At the r2SCAN level, orthorhombic Ca₆Rh₂In [#71] shows a modulus of elasticity in shear of 21 GPa and a Young's modulus (Y) of 52 GPa.
At the r2SCAN level, orthorhombic NbCuAl [#38] shows a formation energy per atom of -0.32 eV/atom.
At the HSE06 level, tetragonal Ag₂HgSnS₄ [#121] shows a computed minimum direct band gap of 0.96 eV. As measured, Ag2HgSnS4 (wurtzite-stannite, Pmn21) has a band gap of 1.32 eV.
According to r2SCAN, tetragonal Ti₂Mn [#139] has a maximum atomic magnetic moment μ_max of 0.62 μ_B, a magnetic polarization J of 0.30 T, a magnitude of the spin polarization at the Fermi level of 57 % and a FM stabilisation energy against the most favourable competing order of -27 meV per magnetic atom.
At the r2SCAN level, Ti4Co7Si6 [Im-3m] shows a computed bandgap energy of 0.00 eV.
According to r2SCAN, tetragonal Ti₂TaSb₂ [#127] has a transport spin polarization (negative if minority spins dominate) of 0.00 %, a smallest principal plasma frequency of 2.39 eV, a max. eigenvalue of the ω_p tensor of 3.50 eV, a product of bulk resistivity and electron mean free path of 18.1 10⁻¹⁶ Ω m², a ρ_0λ along the optimal transport axis of 15.8 10⁻¹⁶ Ω m² and a worst-axis ρλ product of 25.3 10⁻¹⁶ Ω m².
According to r2SCAN, cubic Sc₃Se₃S [#214] has a bulk elastic modulus of 63 GPa.
At the Boltzmann equation in r2SCAN+rVV10 level, rhombohedral Sb₂Te₂S [#166] shows a Wigner coherence term as a fraction of the total lattice thermal conductivity at room temperature (r2SCAN, Boltzmann transport) of 13.00 %, a ratio of maximum to minimum directional lattice thermal conductivity at room temperature from the Boltzmann transport equation with the r2SCAN functional of 3.82, a lattice thermal conductivity along the least conductive direction at room temperature (dispersion-corrected r2SCAN) of 0.55 W/(m·K), a mean relative phonon linewidth at room temperature (dispersion-corrected r2SCAN) of 5.1 % and an orientation-averaged phonon thermal conductivity at room temperature from r²SCAN Boltzmann transport calculations of 1.57 W/(m·K).
According to r2SCAN's bands fitted to HSE06's (with spin-orbit coupling), Ba2CuScO4 [P4/mmm] has a band-gap energy of the bands employed, from HSE06 with spin-orbit coupling (SOC) of 3.41 eV.
At the Meep, on r2SCAN+rVV10 level, tetragonal In₂BiSb [#122] shows a wire grid polarizer contrast ratio at 193 nm of 7.8 dB and an optical transmission through the wire-grid polarizer (WGP) at 193 nm of 26 %.
According to r2SCAN+rVV10, the (110) facet of tetragonal MnSn₄ [#139] has a surface formation energy of 0.76 J/m².
According to r2SCAN+rVV10, monoclinic Cu₂CdSnSe₃S [#8] has a bulk elastic modulus of 66 GPa.